Task: estimate the PBEsol result for a thin (101)-oriented layer of NiAu$_{2}$Zn$_{3}$ (roughly 9 angstroms thick, using the ordered phase's crystallographic axes, outermost gold atoms replaced by platinum) (remark: doubtful).
Answer: work function 4.7 eV

Task: estimate the BLYP result for the (001) surface of Ca2Ir2GaAl in C2/c (8.3 Å film).
Answer: work function 2.7 eV

Task: estimate the r2SCAN+SOC result for Ta$_{3}$Mo$_{2}$ (110) in I4/mmm (6.8 Å thick film).
Answer: work function 4.7 eV

Q: What does r2SCAN+rVV10 give for the (101) surface of Ni4Cu5 in I4/mmm (9.5 Å film)?
A: The work function is 4.6 eV.

Q: What does HISS give for Y$_{2}$Au (010) in Pnma (14.7 Å thick film)?
A: The work function is 3.3 eV.

Q: What does SCAN+rVV10 give for a 2D sheet of Ni$_{5}$AlSe$_{2}$?
A: The work function is 4.9 eV.

Q: What does HSE06 give for NiAs-type cobalt(II) sulfide (10$\bar{1}$0) (5.7 Å thick film)?
A: The work function is 5.6 eV.
Measurements on CoS (P63/mmc) find a work function of 4.21 eV (powder, UPS).

Q: What does HSE06 give for the (11-20) surface of SrPd2In in P63/mmc (9.2 Å film)?
A: The work function is 3.5 eV.

Task: estimate the TASK result for a sulfur substitutional on iodine (S$_{\mathrm{I}}$) (2-fold site) in a sheet of PdTeI$_{2}$ (6.25% S doping) (remark: doubtful).
Answer: work function 6.1 eV

Task: estimate the HSEsol result for the (010) surface of CoNi5 in Cmmm (10.4 Å film) (remark: doubtful: the run may have ended in a false, metastable or unconverged electronic or spin state).
Answer: work function 4.5 eV

Task: estimate the r2SCAN result for IrPt$_{3}$Sb$_{8}$ (0001) in R$\bar{3}$ (7.5 Å thick film).
Answer: work function 4.6 eV

Task: estimate the PBEsol result for PtNiCu$_{6}$ (010) in C2/m (7.3 Å thick film).
Answer: work function 4.9 eV

Q: What does r2SCAN give for ScTiCo$_{2}$ (110) in Fm$\bar{3}$m (6.4 Å thick film) (remark: doubtful)?
A: The work function is 4.0 eV.

Task: estimate the PBEsol result for HfCuGeSi (101) in P4/nmm (10.3 Å thick film).
Answer: work function 4.9 eV

Task: estimate the r2SCAN result for Ta$_{3}$Mo (100) in C2/m (9.2 Å thick film).
Answer: work function 4.7 eV

Q: What does PBEsol give for Ta$_{2}$RuN$_{3}$ (10$\bar{1}$0) in P$\bar{6}$2m (17.7 Å thick film)?
A: The work function is 4.7 eV.

Q: What does r2SCAN+rVV10+SOC give for a 2D sheet of β-H$_{2}$CoO$_{2}$ (3-layer-thick film) (remark: doubtful)?
A: The work function is 1.8 eV.

Task: estimate the r2SCAN result for Ni$_{3}$Te$_{2}$Se$_{4}$ (110) in C2/m (10.8 Å thick film).
Answer: work function 5.3 eV

Task: estimate the mBEEF result for the (010) surface of WIrRh in P21/m (8.7 Å film).
Answer: work function 5.2 eV

Task: estimate the MS-B86bl result for Ag$_{3}$Cu (11$\bar{2}$0) in P$\bar{6}$m2 (8.4 Å thick film).
Answer: work function 3.9 eV

Task: estimate the PBEsol result for the (110) surface of triclinic CuWO4 in P-1 (10.3 Å film) (remark: not the ground state; doubtful).
Answer: work function 6.5 eV

Q: What does PBEsol+SOC give for a 2D sheet of HfVS$_{2}$Se$_{2}$ in Cm (1L) (remark: doubtful)?
A: The work function is 5.7 eV.

Task: estimate the r2SCAN result for PdNiSb (110) in F$\bar{4}$3m (6.2 Å thick film).
Answer: work function 4.7 eV

Task: estimate the r2SCAN+SOC result for the (0001) surface of Mg4IrCu2 in R-3m (7.0 Å film).
Answer: work function 3.3 eV

Task: estimate the AM05 result for a thin (100)-oriented layer of YPdBC (roughly 9 angstroms thick, using the ordered phase's crystallographic axes, outermost palladium atoms replaced by platinum).
Answer: work function 3.6 eV

Q: What does r2SCAN give for Mg$_{4}$Pd$_{5}$Cu (101) in P4/mmm (12.3 Å thick film)?
A: The work function is 3.7 eV.

Task: estimate the r2SCAN+rVV10 result for HfCoSi (100) in I4/mmm (5.5 Å thick film).
Answer: work function 4.2 eV

Q: What does HSE06 give for CoPt (10$\bar{1}$0) in P$\bar{3}$m1 (4.6 Å thick film) (remark: doubtful: the cells may differ in a second way, such as a distortion that only some of them made, so their differences needn't come from the stated change)?
A: The work function is 5.2 eV.

Task: estimate the PBEsol result for In$_{3}$Se$_{4}$ (110) in C2/m (3.8 Å thick film) (remark: doubtful: a missing or small moment may come from starting with too little spin, or none).
Answer: work function 4.8 eV

Q: What does MS0 give for a thin (100)-oriented layer of LaAgAsF (roughly 8 angstroms thick, using the ordered phase's crystallographic axes, outermost fluorine atoms replaced by bromine)?
A: The work function is 4.2 eV.

Task: estimate the PBEsol result for Zr$_{8}$NO$_{2}$ (10$\bar{1}$0) in P$\bar{3}$m1 (17.5 Å thick film).
Answer: work function 3.2 eV

Q: What does BEEF-vdW give for the (010) surface of Ca3Pd2Sn3 in C2/m (11.5 Å film)?
A: The work function is 4.1 eV.